Computed values

Sn₂Si₇C [R3m] by MACE-MPA-0 (machine-learned potential) → bulk modulus 71 GPa
Lu2Sn [P63/mmc] by hybrid DFT (HSE06) → bulk modulus 62 GPa